Task: estimate the HSE result for O_i in monoclinic Al7BN8 (Cm) (atomically ordered alloy) (remark: a lower state may be missing; the host's gap may be too narrow; the guest may have taken a host atom's site; this method missed its lab check).
Answer: (+/2+) level relative to the valence band maximum 0.97 eV, (+/2+) level's depth below the conduction band minimum 4.08 eV, (0/+) level relative to the valence band maximum 1.77 eV, (0/+) level's depth below the conduction band minimum 3.28 eV, (2-/0) level relative to the valence band maximum 3.01 eV and (2-/0) level's depth below the conduction band minimum 2.05 eV

Task: estimate the ωB97M-V//ωB97X-D3(BJ) result for the gas-phase dissociative electron attachment e⁻ + SiH3(iPr-amd) → SiH3⁻ + iPr-amd (iPr-amd: N,N'-diisopropylacetamidinato) (remark: not checked against measurements).
Answer: reaction threshold energy from thermochemistry at 0 K 2.48 eV

Q: What does ωB97M-V//PBE0-D3(BJ) give for the gas-phase reaction Zr(NEtMe)4 + H2O → Zr(NEtMe)3(OH) + HNEtMe (remark: not checked against measurements)?
A: The 298 K reaction enthalpy is -69.0 kJ/mol, the reaction Gibbs free energy at 298 K and 1 bar is -81 kJ/mol, the reaction Gibbs free energy at 500 K and 1 bar is -92 kJ/mol and the reaction Gibbs free energy at 700 K and 1 bar is -103 kJ/mol.

Q: What does r2SCAN on r2SCAN+rVV10 geometries give for a surface W atom (bonded to H and 10 W; level with the adsorbate-free surface's top heavy atom; one of 6 alike) beside reacted AsH3 (split into As (on W) and 3 × H (on W)) on bare W(110) (coverage 0.88 per nm²) (remark: other products may be lower)?
A: The atoms-in-molecules (AIM) charge on W in the ground state is 0.12 e, the Bader atomic charge q(W) in the core-hole final state, hole charge counted is -0.47 e and the full span of initial-state W 4f7/2 XPS shifts within the set of like atoms (highest − lowest) is 0.12 eV.

Task: estimate the scalar-relativistic r2SCAN result for a free pair of neutral iron and gallium atoms (spin-polarized (unrestricted), lowest state found).
Answer: N↑ − N↓ at 0.6 Å separation 1, N↑ − N↓ at 0.7 Å separation 1, N↑ − N↓ at 0.8 Å separation 1, N↑ − N↓ at 0.9 Å separation 1, N↑ − N↓ at 1 Å separation 1 and N↑ − N↓ at 1.1 Å separation 1

Task: estimate the LDA result for SrO with the sodium chloride structure (stress-free, space group Fm-3m, pseudocubic axes a ≤ b ≤ c, single domain at 0 K and fixed strain) (remark: this method missed its lab check).
Answer: static relative permittivity along the a axis 18.5, static dielectric constant along b 18.5 and zero-frequency relative permittivity for E ∥ c 18.5

Q: What does LAK on r2SCAN geometries give for an O atom (bonded to 2 Ga and 1 Zn; 2.71 Å from the defect) at interstitial H (charge -1; as a hydroxyl; nearest metals Ga at 2.4 Å, Zn at 2.5 Å, Zn at 2.5 Å, Zn at 2.6 Å and Zn at 3.0 Å) in Ga-Zn-O in the amorphous phase (Ga:Zn at. ratio 1:2) (remark: such values missed their lab check; a learned potential made the glass; it may ionize in a larger cell; metals trap two of the electrons, and in HSE06 such forms are almost never as stable as charge +1)?
A: The ¹⁷O quadrupolar coupling constant C_Q is 4.77 MHz.

Q: What does HSE give for the (O_i–O_i) defect complex in monoclinic HfO2 (charge -1, spin 1/2, about C1 symmetry, nucleus: O with 2 O at 2.01 to 2.27 Å and 3 Hf at 2.09 to 2.36 Å, part of the defect and with the most spin) (remark: this charge is never the stable one)?
A: The ¹⁷O A-tensor eigenvalue of smallest magnitude is 35.1 MHz, the intermediate-magnitude principal value of the ¹⁷O hyperfine tensor is 36.0 MHz, the oxygen-17 hyperfine interaction tensor eigenvalue farthest from zero is -244 MHz and the core-polarisation term of the isotropic ¹⁷O HFCC is 81.4 MHz.

Task: estimate the PBE0-D3(BJ) result for gaseous Fe(nacnac)2 (nacnac: N,N'-dimethyl-2,4-pentanediiminato) (remark: a ground state's spin is unsure).
Answer: triplet energy relative to the quintet 44.9 kJ/mol and energy of the broken-symmetry singlet relative to the quintet 81.2 kJ/mol

Q: What does r2SCAN+rVV10 give for Al,Y-codoped polar orthorhombic (Pca2_1) ZrO2 with Al on 3.12% and Y on 3.12% of the cation sites and compensating vacancies on 1.56% of the O sites (0 GPa, one Zr30AlYO63 quasirandom supercell, spatially uniform +P to −P switching, cross-plane oxygen motion through Pbcm) (remark: this method missed its lab check; real films switch at far lower fields)?
A: The intrinsic switching field from the maximum slope of the energy path, forward is 12.0 MV/cm and the intrinsic coercive field from the maximum slope of the switching path, backward is 11.9 MV/cm.

Task: estimate the RPBE//rev-vdW-DF2 result for Si2H6* → SiH3SiH2* + H* on Si-terminated C54-TiSi2(111) with 8.8 Br/nm² preadsorbed (slab cell with a surface area of 1.36 nm²) (remark: the layer has a lower arrangement that the search missed; the surface itself rearranges; the search may have missed a lower arrangement of the layer; may include a further rebuilding of the surface; the layer is metastable).
Answer: E_a,app (from the gas-phase reactant) 2.30 eV

Q: What does HISS + transition-state theory with r2SCAN prefactors give for H interstitial in amorphous In-Ga-Zn-O (In:Ga:Zn = 2:1:1) (N = 171 atoms, sample 1) (remark: a learned potential made the glass; the activation energy is too high, to judge by measurements)?
A: The Arrhenius activation energy of the defect diffusivity (q = +1, 100–400 °C) is 1.26 eV and the log10 of the pre-exponential factor of the diffusion coefficient in cm²/s, q = +1, from 100 to 400 °C is -0.7.

Task: estimate the rev-vdW-DF2 result for Mo(C6H6)2 on p(2×2)-O/Ru(0001), 0.25 ML O in hcp hollows (undissociated, 0.99 molecules/nm²) (remark: not checked against measurements; at best metastable, as a reacted form is lower in r2SCAN+rVV10).
Answer: binding energy to the surface (negative if bound) -1.24 eV

Task: estimate the PBE0-D3(BJ) result for gaseous Hf(NMe2)3(iPr-amd) (iPr-amd: N,N'-diisopropylacetamidinato).
Answer: shortest Hf-N bond length (center to ligand) 2.031 Å, longest Hf-N bond length, centre to ligand 2.306 Å, q_IAO of the central Hf 1.39 e and QTAIM charge on the central Hf 2.50 e

Task: estimate the RPBE on rescaled rev-vdW-DF2 geometries result for a single hydrogen atom substituted into the iridium lattice 4.4 Å beneath the (111) face (H sits at the side of the vacancy, whose formation is included) (remark: the same calculation in rev-vdW-DF2 missed its lab check on pure metals).
Answer: substitution energy (H taken from gaseous ½ H2, Ir returned to solid Ir) 2.02 eV

Task: estimate the r2SCAN+rVV10 result for a short-circuited Mo(110)/wurtzite Al0.67Sc0.33N(0001)/Mo(110) capacitor (8 cation planes thick, ordered alloy with zigzag chains of the rarer cation, bcc Mo strained to fit the film, abrupt single-domain model, with 1 N added for each outermost cation at its top interface, polarized away from the top interface, at the interface that the polarization points toward) (remark: not checked against measurements; an electrode reconstructed).
Answer: interfacial Sc–Mo contact density (Sc in the film, Mo in the electrode) 15.7 per nm², length of the shortest contact between scandium in the film and molybdenum in the electrode 2.80 Å and mean interfacial bond length between film Sc and electrode Mo 3.44 Å

Task: estimate the B2GP-PLYP-D3(BJ)//ωB97X-D3(BJ) result for the gas-phase ion-pair formation e⁻ + GeMe2(vinyl) → GeMe(vinyl)⁺ + CH3⁻ + e⁻ (remark: not checked against measurements).
Answer: reaction threshold energy from thermochemistry at 0 K 9.80 eV

Q: What does r²SCAN give for B_C in 4H-SiC (polytype 4H, cubic (k) C lattice site, charge state q = -1)?
A: The on-site force constant of B along the softest direction is 27.0 eV/Å², the on-site force constant of B along the intermediate principal axis is 27.3 eV/Å² and the on-site force constant of B along the stiffest direction is 27.3 eV/Å².

Task: estimate the ωB97M-V//ωB97X-D3(BJ) result for gaseous AlH(NCO) (name: hydrido(isocyanato)aluminium) (remark: not checked against measurements).
Answer: vertical IP 8.05 eV, adiabatic ionization potential 7.15 eV, vertical electron affinity 1.23 eV, adiabatic EA 1.69 eV and vertical photodetachment energy of the anion 2.02 eV

Q: What does r2SCAN+rVV10 give for a single Cu adatom on Co(0001) with Ni in a quarter of its top layer (remark: this method missed its lab check on metal adatoms; the added element's arrangement is assumed)?
A: The energy of adsorption from the free atom (negative for stable adsorption) is -3.299 eV.

Task: estimate the r2SCAN-D4//PBE0-D3(BJ) result for the gas-phase reaction Si(NHEt)(OMe)3 → Si(NH2)(OMe)3 + C2H4 (remark: not checked against measurements).
Answer: ΔH^‡(298 K), single step 287.3 kJ/mol

Task: estimate the ωB97X-D3(BJ) result for the gas-phase ligand exchange Ir(acac)(CO)2 + Si2H6 → IrH(CO)2 + CH3C(O)CHC(CH3)OSiH2SiH3 (acac: acetylacetonate).
Answer: R_Ir–O (reacting bond in reactant 1) 2.04 Å, MBO of the reacting Ir–O bond in reactant 1 0.94, Hirshfeld charge of Ir in the first reactant 0.09 e, length of the reacting Si–H bond in the second reactant 1.49 Å, Mayer bond order of the reacting Si-H bond in the second reactant 0.95 and Hirshfeld stockholder charge on the Si atom where the second reactant reacts 0.2 e

Task: estimate the RPBE ΔSCF on r2SCAN+rVV10 geometries result for an O atom (bonded to C, and to 2 Mo of the surface) of intact adsorbed tricarbonyl(2,3-dimethylbutadiene)ruthenium on (110) surface of molybdenum with a 2×1 superstructure of oxygen in threefold hollows at half-monolayer coverage (at a coverage of 0.89/nm²) (remark: its lab check passed, but had no case like this; at best metastable, as a reacted form is lower).
Answer: O 1s core-electron binding energy (CEBE) from E_F on a scale anchored to one measured line 531.29 eV

Q: What does collision theory for hard spheres 5 Å across give for the gas-phase abstraction RhCl(PF3)2 + SiCl3 → Rh(PF3)2 + SiCl4 (remark: not checked against measurements; no saddle was found, and the real rate may be far lower; one step's saddle wasn't found in DFT)?
A: The upper-bound log₁₀[k_∞(100 °C)/(cm³ molec⁻¹ s⁻¹)] is -9.6, the upper-bound log₁₀[k_∞(200 °C)/(cm³ molec⁻¹ s⁻¹)] is -9.6, the upper-bound log₁₀[k_∞(300 °C)/(cm³ molec⁻¹ s⁻¹)] is -9.5 and the upper-bound log₁₀[k_∞(400 °C)/(cm³ molec⁻¹ s⁻¹)] is -9.5.

Q: What does ωB97M-V//r2SCAN+rVV10 give for NiCp2 adsorbed on a free monolayer of MoS2 (undissociated, 0.72 molecules/nm²) (remark: not checked against measurements)?
A: The binding energy to the surface (negative if bound) is -0.61 eV.

Task: estimate the r²SCAN result for cubic MgIn3 (Pm-3m) (remark: not checked against measurements).
Answer: closed electron pocket share of the Fermi surface area 69 % and contribution of closed hole sheets to the total Fermi surface area 31 %

Q: What does RPBE give for diffusion of the interstitial Cu along the Σ5 (310)[001] symmetric tilt grain boundary in rock-salt TiN (remark: not checked against measurements)?
A: The E_segr vs the same defect in bulk TiN (<0 = bound) is -5.47 eV.

Task: estimate the rev-vdW-DF2//PBE0-D3(BJ) result for the gas-phase reaction EtCpH → cyclo[C(CH2)CH2CHCHCH] + CH3 (EtCpH: 1-ethylcyclopentadiene).
Answer: ΔH_r(T = 298 K) 275.8 kJ/mol

Task: estimate the HSE result for Fe_i in β-MoSi2 (remark: an unsure finite-size correction; a lower state may be missing; less sure for a partly filled d or f shell; this method missed its lab check).
Answer: (2-/-) level relative to the valence band maximum 0.22 eV and (2-/-) level's depth below the conduction band minimum 0.32 eV

Q: What does r2SCAN+rVV10 give for Al_5 on one layer of hexagonal BN (h-BN) (energetically preferred flat adsorption geometry)?
A: The closest Al···Al contact within the cluster is 2.48 Å, the closest contact with a surface N atom is 3.38 Å, the cluster net spin magnetic moment from Hirshfeld analysis is 0.8 μ_B and the cluster adhesion energy referenced to the unrelaxed gas-phase cluster in its supported shape (positive means bound) is 0.65 eV.

Task: estimate the LAK result for orthorhombic YPdAl (Pnma) (r²SCAN geometry, b < a < c setting).
Answer: areal ballistic conductance for transport normal to the (111) plane 0.406 ×10¹⁵ S/m²

Task: estimate the ωB97M-V/SMD//B3LYP-D4 result for the reaction of HF with Si(OSiH3)2(OH)–OH (model compound for SiO2) that cleaves the Si–O linkage in aqueous solution (3 extra explicit H2O, [etchant] = 1 M, associative pathway) (remark: this method missed its lab check).
Answer: free energy of the product complex with respect to the isolated reactants at 25 °C 4.9 kJ/mol